First-principles data

* CsGaSe$_{2}$ [C2, monoclinic], neutral missing gallium atom (site 2 of 2), supercell of 32 atoms: PBEsol total magnetization of the cell 1 μ_B, largest local spin magnetic moment μ$_{spin}$ 0.142 μ_B
* Na$_{2}$TiTeO$_{6}$ [R-3, rhombohedral], neutral titanium-on-tellurium antisite, supercell of 40 atoms: r²SCAN+rVV10 (remark: doubtful) total magnetization of the cell 2 μ_B
* LiP [P2$_{1}$/c, monoclinic], tin dopant on a phosphorus site (4-fold site), 1 in every 32 substituted: PBEsol (remark: doubtful) total magnetization of the cell 0.161 μ_B, largest local spin magnetic moment μ$_{spin}$ 0.022 μ_B
* Ga$_{4}$Al$_{3}$As$_{6}$Sb [R3m, rhombohedral], germanium dopant on a gallium site (site 1 of 4), 1 in every 12 substituted: PBEsol (remark: doubtful: it relaxed to a cell whose proportions differ from the given one's by over 8%) total magnetization of the cell 0.373 μ_B, largest local spin magnetic moment μ$_{spin}$ 0.051 μ_B
* CrIr2Rh [P4/mmm], neutral Rh vacancy, 32-atom cell: r2SCAN (remark: doubtful) total magnetization of the cell 12.82 μ_B
* ilmenite-type ZnGeO3 [R-3], Nb substituting for Zn, 1 in 8: PBEsol (remark: doubtful: the moment doesn't fit the electron count, so bands are partly filled on this k-mesh) total magnetization of the cell 2.482 μ_B, largest local spin magnetic moment μ$_{spin}$ 1.171 μ_B
* C6NH6Br3 [P21/m], S substituting for Br (site 1 of 3), 1 in 6: r²SCAN+D3(BJ) total magnetization of the cell 0.999 μ_B, largest local spin magnetic moment μ$_{spin}$ 0.379 μ_B
* K$_{2}$P$_{2}$O$_{5}$F$_{2}$ [C2/c, monoclinic], silicon dopant on a phosphorus site, 1 in every 8 substituted: r2SCAN total magnetization of the cell 1 μ_B, largest local spin magnetic moment μ$_{spin}$ 0.426 μ_B
* ilmenite NiTiO3 [R-3], F substituting for O, 1 in 24: PBEsol (remark: not the ground state) total magnetization of the cell 15 μ_B, largest local spin magnetic moment μ$_{spin}$ 1.478 μ_B
* RbCaCl$_{3}$ [R3c, rhombohedral], neutral calcium-on-rubidium antisite, supercell of 40 atoms: r²SCAN+D3(BJ) total magnetization of the cell 1 μ_B, largest local spin magnetic moment μ$_{spin}$ 0.181 μ_B
* pyrochlore In$_{2}$Ge$_{2}$O$_{7}$, mercury dopant on an indium site, 1 in every 8 substituted: BLYP total magnetization of the cell 0.999 μ_B, largest local spin magnetic moment μ$_{spin}$ 0.102 μ_B
* Cd$_{5}$ZnS$_{3}$Se$_{3}$ [R3, rhombohedral], arsenic dopant on a selenium site (site 3 of 3), 1 in every 12 substituted: PBEsol (remark: doubtful: the moment doesn't fit the electron count, so bands are partly filled on this k-mesh) total magnetization of the cell 0.501 μ_B, largest local spin magnetic moment μ$_{spin}$ 0.123 μ_B